Calculated properties

Formula & System & Functional & Remark & Minimum energy thermochemically required for the reaction at 0 K [eV] \\
\hline
gas-phase dissociative ionization e⁻ + GaMe2(SiCl3) → GaMe2⁺ + SiCl3 + 2 e⁻ & - & PBE0-D3(BJ)//ωB97X-D3(BJ) & not checked against measurements & 8.95 \\
dissociative electron capture by gaseous NH$_2$ to give NH⁻ and atomic hydrogen & - & B2GP-PLYP-D3(BJ)//ωB97X-D3(BJ) & not checked against measurements & 3.64 \\
gas-phase dissociative ionization e⁻ + Zr(NH2)2(NMe2) → Zr(NH2)(NMe2) + NH2⁺ + 2 e⁻ & - & ωB97M-V//ωB97X-D3(BJ) & not checked against measurements; a ground state's spin is unsure; spin-contaminated & 15.59 \\
gas-phase dissociative electron attachment e⁻ + SH(OMe) → SH + OCH3⁻ & - & B2GP-PLYP-D3(BJ)//ωB97X-D3(BJ) & not checked against measurements & 0.96 \\
the gas-phase dissociative electron attachment e⁻ + IrO2Cl → IrO2 + Cl⁻ & - & ωB97M-V//ωB97X-D3(BJ) & not checked against measurements & -0.26 \\
dissociative electron attachment to gas-phase CHClBrI yielding H⁻ and CClBrI & - & r2SCAN-D4//ωB97X-D3(BJ) & not checked against measurements & 2.99 \\
the gas-phase dissociative electron attachment e⁻ + BHF2 → BHF + F⁻ & - & CCSD(T)//ωB97X-D3(BJ) & not checked against measurements & 4.07 \\
dissociative electron attachment to gas-phase Zr(O)H yielding H⁻ and ZrO & - & ωB97M-V//ωB97X-D3(BJ) & not checked against measurements; a ground state's spin is unsure; spin-contaminated & 2.00 \\
gas-phase ion-pair formation e⁻ + AlMe2(vinyl) → AlMe(vinyl)⁺ + CH3⁻ + e⁻ & - & B2GP-PLYP-D3(BJ)//ωB97X-D3(BJ) & not checked against measurements & 9.68 \\
gas-phase dissociative electron attachment e⁻ + Si(NMe2)(OH) → Si(OH) + NMe2⁻ & - & CCSD(T)//ωB97X-D3(BJ) & not checked against measurements & 3.55 \\
gas-phase EI fragmentation Hf(NH$_2$) + e⁻ → [NH$_2$]⁺ + Hf + 2e⁻ & - & PBE0-D3(BJ)//ωB97X-D3(BJ) & not checked against measurements; an atom's spin-orbit lowering may be too small & 15.46 \\
gas-phase dissociative ionization e⁻ + RhCp(C2Me2)(CO) → RhCp(C2Me2)⁺ + CO + 2 e⁻ & C2Me2: 2-butyne & ωB97M-V//ωB97X-D3(BJ) & not checked against measurements & 8.06 \\
gas-phase EI fragmentation pathway C$_2$F$_5$COF + e⁻ → CF$_2$CF$_2$CFO + F⁺ + 2e⁻ & parent molecule: pentafluoropropionyl fluoride & B2GP-PLYP-D3(BJ)//ωB97X-D3(BJ) & this method's mean absolute error is over its lab check's limit & 22.56 \\
the gas-phase dissociative ionization e⁻ + Ni(CO)2(PMe3) → Ni(CO)2 + PMe3⁺ + 2 e⁻ & - & B2GP-PLYP-D3(BJ)//ωB97X-D3(BJ) & not checked against measurements & 9.61 \\
gas-phase dissociative ionization e⁻ + SiHEt2 → SiEt2 + H⁺ + 2 e⁻ & - & B2GP-PLYP-D3(BJ)//ωB97X-D3(BJ) & not checked against measurements & 16.38 \\
the gas-phase dissociative ionization e⁻ + Rh(CO)3(NO) → Rh(CO)2(NO)⁺ + CO + 2 e⁻ & - & PBE0-D3(BJ)//ωB97X-D3(BJ) & not checked against measurements; the double hybrid and the other functionals disagree & 9.20 \\
dissociative electron attachment to gas-phase GaHCl$_2$ yielding H⁻ and GaCl$_2$ & - & r2SCAN-D4//ωB97X-D3(BJ) & not checked against measurements & 2.49 \\
the gas-phase ion-pair formation e⁻ + ZnMe(nBu) → ZnMe⁻ + nBu⁺ (rearranged) + e⁻ & - & CCSD(T)//ωB97X-D3(BJ) & not checked against measurements & 9.36 \\
the gas-phase dissociative electron attachment e⁻ + C6H5F → C6H4F (SMILES Fc1[c]cccc1) + H⁻ & parent molecule: fluorobenzene & B2GP-PLYP-D3(BJ)//ωB97X-D3(BJ) & not checked against measurements & 4.39 \\
gas-phase dissociative ionization e⁻ + RuCp(SiH3)(CO)2 → RuCp(CO)2⁺ + SiH3 + 2 e⁻ & - & r2SCAN-D4//ωB97X-D3(BJ) & not checked against measurements & 10.01 \\
dissociative electron attachment to gas-phase Mo(CO)(PF3) producing Mo(PF3)⁻ and CO & - & CCSD(T)//ωB97X-D3(BJ) & not checked against measurements; some of this molecule's thresholds have a large triples correction; a ground state's spin is unsure & 0.71 \\
gas-phase dissociative electron attachment e⁻ + Rh(acac)(C2H4)2 → Rh(C2H4)2⁻ + acac & acac: acetylacetonato & B2GP-PLYP-D3(BJ)//ωB97X-D3(BJ) & not checked against measurements & 2.66 \\
the gas-phase dissociative ionization e⁻ + ZnCpEt → ZnCp + C2H5⁺ + 2 e⁻ & - & B2GP-PLYP-D3(BJ)//ωB97X-D3(BJ) & not checked against measurements & 10.83 \\
the gas-phase ion-pair formation e⁻ + GaMe2(NHMe) → GaMe(NHMe)⁺ + CH3⁻ + e⁻ & - & B2GP-PLYP-D3(BJ)//ωB97X-D3(BJ) & not checked against measurements & 9.39 \\